{"compound": "bare α-quartz SiO2(0001), closed by siloxane bridges", "system": "band of the rock of CH3 bonded to N (mixed with the antisymmetric N-C stretch of CH3 bonded to N; the 4th highest in wavenumber of 4 such; one mode per cell) at the reacting site after the step SiMe3(NMe2) → SiMe3* + NMe2*, 1.4 nm² cell", "method": "DFT (PBEsol)", "remark": "such values missed their lab check in r2SCAN+rVV10; the product may have lower forms", "harmonic frequency [cm⁻¹]": 1040}